Simulation summary

| Formula | Symmetry | System | Functional | Remark | Result |
|---|---|---|---|---|---|
| (11$\bar{2}$0)-oriented Hf$_2$AlN surface | R$\bar{3}$m | 7.9 Å film | hybrid DFT (HSE06) | - | calculated bandgap 0.00 eV |
| BaMgSnAs$_2$ | Cc | point defect Ca$_\text{Ba}$, 1 in 6 | DFT-PBEsol | - | substitution energy E$_{sub}$ 0.57 eV |
| SnPb$_2$CdS$_4$ | P4/mmm | - | PET-MAD-S 1.6 (machine-learned potential) | - | formation energy per atom -0.60 eV per atom |
| CaPdPtGe$_2$ | Cmme | point defect In$_\text{Ge}$ (5-fold site), 1 in 12 | DFT (r2SCAN) | - | DOS near E$_F$ (about ±0.4 eV) 0.436 states/eV per atom |
| (100)-oriented ordered PbSe$_{0.75}$Te$_{0.25}$ surface | Imm2 | 6.2 Å film | hybrid DFT (HSE06) | - | calculated bandgap 1.47 eV |
| CaY$_3$ | P$\bar{6}$m2 | point defect Sr$_\text{Y}$ (next to 12 Y), 1 in 27 | DFT-PBEsol | - | substitution energy E$_{sub}$ 0.78 eV |
| Ge$_2$SiN$_4$ | I4$_1$/amd | point defect In$_\text{Ge}$, 1 in 8 | DFT (r2SCAN) | - | calculated largest gap near E$_F$ 1.517 eV; calculated energy gap between occupied and unoccupied states 0.000 eV |
| TaFeSi | Pnma | (100) surface, 6.1 Å film | DFT (LDA) | doubtful: the result may owe much to the strain of another method's geometry | work function φ 4.85 eV |